DFT results

## hexagonal gallium(III) nitride, substitutional B impurity at the Ga site adjacent to a substitutional Be impurity at the Ga site, charge 0, Cs symmetry, local vibrational mode: the 10th highest of 11, in a phonon gap
r2SCAN results
remark: its lab check passed, but had no case like this
isotope shift of the harmonic wavenumber (¹⁰B in place of ¹¹B at the defect's B): 1.8 cm-1